Within DFT-PBEsol, Pd segregant at the Σ11 (113)[1-10] STGB in fcc Ir (one impurity atom per 0.86 nm²) (remark: the same calculation in r2SCAN missed its lab check) is found to have a minimum segregation energy over all sites, relative to a substitutional site in bulk Ir (negative if bound) of -0.22 eV.